* MnFe₈ (I4/mmm, No. 139), (332) slab: DFT-r2SCAN work function 4.06 eV
* Ba₅Nb₄O₁₅ (P3̄m1, No. 164): DFT-r2SCAN density 6.24 g/cm³, energy above competing phases -42 meV/atom, cohesive energy 6.48 eV/atom
* ScSnO2 (R-3m), neutral O vacancy: DFT-r2SCAN change of the net moment by a vacancy 0.00 μB
* tetragonal barium tungstate: DFT-r2SCAN depth of the self-trapped electron's level 2.50 eV, electron self-trapping energy 1.01 eV, depth of the level of an electron self-trapped on W 2.50 eV
* lithium ytterbium oxide (I4₁/amd, No. 141): DFT-HSE06 theoretical band gap 4.80 eV
* Ag2SiTe2Se (Cmc21), (100) surface: r2SCAN+rVV10 surface energy 0.21 J/m2
* NaRe₂O₆ (Fm3̄m, No. 225): DFT-PBEsol magnetic moment 0.00 μB/atom
* Ca₂Ga₃Si (Pmm2, No. 25): DFT-r2SCAN formation energy -0.58 eV/atom
* calcite-type ScBO3 (R-3c): DFT-r2SCAN theoretical least direct gap 4.81 eV
* ZnZrF6 (R-3): DFT-r2SCAN volume 14.7 Å³/atom
* TiWN2 (Pnma): DFT-r2SCAN magnetic moment 0.00 μB/atom
* Y₃AsTe₂ (I4/mmm, No. 139): r2SCAN+rVV10 formation energy -1.68 eV/atom